CoMn7 [Fm-3m], on the lattice of CoNi7
functional: DFT-PBEsol
calculated band gap: 0.0 eV